Calculated properties

Within rev-vdW-DF2, monolayer ZrSe2 on a polar monolayer of CuBiP2Se6 (√3×√3 on 1×1 cells, rotated by 30°, the polar layer strained to fit, as the polar layer's dipole switches from away from ZrSe2 to toward it) (remark: not checked against measurements) is found to have a change in electrostatic potential difference (top vacuum minus bottom vacuum) of 0.618 V, a shift of the ZrSe$_2$ conduction band minimum relative to that of the polar layer of -0.331 eV and a change in the mean on-site electrostatic potential of ZrSe$_2$ referenced to that of the polar layer of 0.311 V.